Simulation summary

Calculations on MgSc₂GeO₆ [R3] with r2SCAN+D3(BJ)-ATM yield a mean electron mass of 0.96 m_e.

With r2SCAN+D3(BJ), we obtain for NaLaSnO₄ [P4/nmm] a mean electron mass of 0.43 m_e.

Calculations on CsNaLi₂Sn₂S₄ [Cm] with r2SCAN yield a mean electron mass of 0.49 m_e.

Calculations on Be4Te3S [Pm] with mBJ yield a mean electron mass of 0.47 m_e.

Calculations on In₂Al₅P₃As₄ [R3m] with optB88-vdW (remark: doubtful) yield a mean electron mass of 0.11 m_e.

With r2SCAN+SOC, we obtain for antiperovskite Mg₃NBi a mean electron mass of 0.22 m_e.

With PBEsol, we obtain for ScCuSnS3 [P21/m] a mean electron mass of 0.56 m_e.

With r2SCAN+rVV10+SOC, we obtain for Cs2PbF2Cl2 [I4/mmm] a mean electron mass of 0.67 m_e.

With SOGGA, we obtain for Sc₂InAl₂N₅ [R3m] a mean electron mass of 0.44 m_e.

With PBEsol, we obtain for CsRb2InBr2Cl2 [P2/m] a mean electron mass of 0.68 m_e.

Calculations on LuTiSbO6 [P312] with PBEsol yield a mean electron mass of 0.78 m_e.

Calculations on In₂Ga₅AlP₈ [P3m1] with optB88-vdW yield a mean electron mass of 0.16 m_e.

With HSE06, we obtain for Cs2RbPF6 [Fm-3m] (remark: doubtful) a mean electron mass of 1.17 m_e.

Calculations on Y₄N₂BrCl₅ [Cm] with HSE06 yield a mean electron mass of 1.58 m_e.

Calculations on Ba2Ag2Cd2S5 [C2/m] with HISS yield a mean electron mass of 0.26 m_e.

Calculations on MgZn₂CdS₃Se [Cm] with r2SCAN yield a mean electron mass of 0.19 m_e.